First-principles data

* Hg(C$_2$H$_5$NO$_2$)(OH)⁺ (aq), distorted T-shaped, singlet, ligand bound by 1 amine N and 1 carboxyl O, protonated at carboxyl O; ligand, in any protonation state: glycinate: ωB97M-V/SMD//B3LYP-D4 with no outer waters Wiberg bond order from Hg to the ligand's amine N 0.38, Wiberg bond order from Hg to hydroxide 0.49